r²SCAN predicts that švenekite (calcium dihydrogen arsenate) has a computed Eg of 4.8 eV.